MgPdPt2O6 [Cmmm], F at the O position, site 4j at 0 0.15 0.5 / r²SCAN with HSE06 band edges (remark: further charges may be stable) / number of unpaired electrons in the +1 charge state 0.00 / number of unpaired electrons in the 0 charge state 1 / number of unpaired electrons in the -1 charge state 2
(111)-oriented TlHgAsS3 surface [Cmce], terminated by S (out of TlS), with Hg, S, As (out of AsS), S (out of AsS), As (out of AsS), S, Hg, S (out of AsS), Tl, Tl (out of TlS) and S beneath / r²SCAN+rVV10 / perpendicular relaxation of the outermost sulfur atoms away from the slab's central plane 0.02 Å
BaSi(PO4)2 [C2/m], N at the O position, site 8j at 0.02 0.25 0.33 / HSE (remark: further charges may be stable) / (0/-) thermodynamic transition level above the valence band edge 2.72 eV / (0/-) thermodynamic transition level below the conduction band edge 4.67 eV
SrNiO3 [P63mc], (21-30) surface, ending in O over O, Sr and O / r²SCAN+U / height of occupied surface states above the valence-band maximum (VBM) 0.66 eV / surface LUMO depth below the bulk conduction band minimum 0.16 eV / direction-averaged surface stress (tensile positive) -0.4 N/m